First-principles data

Crystal, Space group, Method, Result
Y2NiIr, Fm-3m, r2SCAN meta-GGA, ΔE_f -0.63 eV/atom
RbGeF3, Pna21, HSE06 hybrid DFT, calculated lowest direct bandgap 5.70 eV